r2SCAN+U gives Cs2 Mn1 O12 W3 (R-3m) a volume per atom of 14.6 Å³/atom.
r2SCAN+U predicts that La4Ti9Si4O30 (C2/m) has an elastic modulus c46 of 5.6 GPa.
r2SCAN+U+rVV10 predicts that Br6 Cs2 Cu1 Fe1 (I4/mmm) has a net spin moment of 0.00 Bohr magnetons per atom.
r2SCAN+U gives CsFe(SeO4)2 (P-3m1) an electric field gradient Vzz at Cs of 2.66 ×10²¹ V/m², an EFG asymmetry parameter η at the Cs site of 0.01, a magnitude of CQ(Cs) of 0.221 MHz, a highest Cs NQR frequency of 0.047 MHz, an electric field gradient Vzz at Fe of 0.89 ×10²¹ V/m² and an EFG asymmetry parameter η at the Fe site of 0.00.
r2SCAN+U gives BaSr7CoFe7O24 (R3m) a Bader volume averaged over Ba sites of 19.4 Å3, a Bader volume averaged over Sr sites of 15.1 Å3, a Bader volume averaged over Co sites of 7.0 Å3, a Bader volume averaged over Fe sites of 6.7 Å3 and a Bader volume averaged over O sites of 11.7 Å3.
r2SCAN+rVV10 gives Ag1 Ca2 N1 Sr1 (P4/mmm) a shear modulus of 27.3 GPa, a Young modulus of 69.2 GPa, a ν of 0.27, a crystallographic density Dx of 3.93 g/cm³, a bulk modulus of 49.3 GPa and a universal elastic anisotropy (AU) of 0.34.
DFT (r2SCAN) predicts that S5 Sm2 U1 (Pnma) has a shear modulus of 42.6 GPa, a Young modulus of 108 GPa, a ν of 0.27, a crystallographic density Dx of 6.50 g/cm³, a bulk modulus of 78.3 GPa and a universal elastic anisotropy (AU) of 0.09.
DFT (r2SCAN) gives Au1 Cs1 I4 O12 (C2) a shear modulus of 12.5 GPa, a Young modulus of 30.6 GPa, a ν of 0.23, a crystallographic density Dx of 5.40 g/cm³, a bulk modulus of 17.8 GPa and a universal elastic anisotropy (AU) of 1.3.